Simulation summary

We ran DFT (LDA) on NiAs-type MgSe ((0001)-plane biaxial strain: +1%) and found that its calculated electronic band gap is 2.10 eV. Experimentally, unstrained MgSe (zinc blende, F-43m) has a band gap of 4.05 eV (300 K). We ran DFT-r2SCAN on ZrPd2O6 (P-31m) (+1% uniaxial strain along [1-100]) (remark: without LO-TO splitting) and found that its ω_max(Γ) is 725 1/cm. We ran r2SCAN+SOC on Pd5In (R32, rhombohedral) and found that its V/N is 15.6 A^3/atom. We ran AM05 on Ru2PtGa4 (I4/mmm, tetragonal) and found that its V/N is 15.0 A^3/atom. When LaYTl2Te3S (Pm, monoclinic) is calculated with DFT-r2SCAN, the minimum optical phonon frequency ω_min at the Γ point (imaginary modes negative) is 26.09 1/cm, the mean electronic dielectric constant ε_∞ is 7.872 and the mean long-wavelength refractive index is 2.806. When NiFe3 (Pmmm) is calculated with DFT-r2SCAN, the DOS within ~0.2 eV of E_F is 0.645 states/eV per atom, the average Fermi velocity is 4.064 10⁵ m/s, the degree of spin polarisation around E_F is -59.45 % and the highest spin magnetic moment among all atomic sites is 2.973 Bohr magnetons. When IrIn6 (P4/mmm, tetragonal) ((110)-plane biaxial strain: +3%) is calculated with DFT-r2SCAN, the unit-cell parameter a is 4.588 Å, the unit-cell parameter c is 8.236 Å, the crystal density is 8.457 g/cc, the average nearest-neighbor distance is 2.881 Å, the shortest center-to-vertex distance in the Ir coordination polyhedron is 2.777 Å and the maximum first-shell Ir–neighbour separation r_max is 2.777 Å. When rhombohedral Bi2Te3 is calculated with SevenNet-l3i5+D3(BJ) (machine-learned potential), the minimum optical phonon frequency ω_min at the Γ point (imaginary modes negative) is 38.31 1/cm. When HfMoN2 (Pnnm) is calculated with DFT-r2SCAN, the V/N is 10.9 A^3/atom. We ran DFT-PBEsol on SrZn2TeO6 (R-3, rhombohedral) and found that its minimum optical phonon frequency ω_min at the Γ point (imaginary modes negative) is 101.8 1/cm, its mean electronic dielectric constant ε_∞ is 3.613, its mean long-wavelength refractive index is 1.901 and its refractive index difference n_e − n_o is -0.202. We ran r2SCAN+D3(BJ) on TiPtS3Se (P3m1, trigonal) ((0001)-plane biaxial strain: +1.6%) and found that its minimum optical phonon frequency ω_min at the Γ point (imaginary modes negative) is 35.12 1/cm. We ran DFT-HSE06 on bcc V ([111] axis strained uniaxially by -1.5%) and found that its average Fermi velocity is 5.219 10⁵ m/s. When Cd2Zn3O5 (Cm, monoclinic) ([100] axis strained uniaxially by -2.4%) is calculated with DFT-HSE06, the maximum first-shell Zn–neighbour separation r_max is 2.002 Å and the average strain perpendicular to the loading direction is 0.820 %. We ran LDA+SOC on Li2TlPO4 (I-42m, tetragonal) ([100] axis strained uniaxially by -0.5%) and found that its V/N is 11.8 A^3/atom. We ran optB88-vdW on BePb4SSe4 (R3m, rhombohedral) (remark: doubtful: it includes the strain energy of another functional's geometry) and found that its E_form is -0.42 eV/atom. When Au2ZnSiS4 (Pmn21) (-2.4% biaxial strain in the (001) plane) is calculated with r2SCAN+rVV10, the V/N is 19.9 A^3/atom. When Lu2Ti2O7 (C2/m) is calculated with DFT-r2SCAN, the total (electronic + ionic) dielectric constant is 13.5. We ran r2SCAN+D3(BJ) on Li2HfI6 (R-3, rhombohedral) and found that its E_form is -1.46 eV/atom. We ran AM05 on C3Si2 (I41/amd, tetragonal) and found that its DOS within ~0.2 eV of E_F is 0.130 states/eV per atom. We ran DFT-PBEsol on Mn5Mo (C2/m, monoclinic) and found that its minimum optical phonon frequency ω_min at the Γ point (imaginary modes negative) is 27.20 1/cm. We ran DFT-HSE06 on Mg2HgZn3S6 (P3m1, trigonal) and found that its E_form is -1.03 eV/atom. When BaAl2O4 (P6322, hexagonal) (ε = +3% along [0001], all other strain components zero) is calculated with DFT-r2SCAN, the elastic strain energy is 8.389 meV/atom and the applied uniaxial stress (σ > 0 for tension) is 6.357 GPa. When W3Pt (P2/m, monoclinic) is calculated with DFT-r2SCAN, the DOS within ~0.4 eV of E_F is 0.699 states/eV per atom and the largest normal-mode wavenumber at the simulation cell's Brillouin-zone center is 193.5 1/cm. We ran DFT-HSE06 on Ba8Sb3P (Amm2, orthorhombic) and found that its E_form is -0.96 eV/atom.